DFT results

crystal; space group; method; average distance between In and its 6 nearest neighbours [Å]
Sc₃InN₄; P2₁/m, no. 11; DFT-PBE; 2.337
Sc₂InAlN₄; Pmmm, no. 47; DFT-PBE; 2.334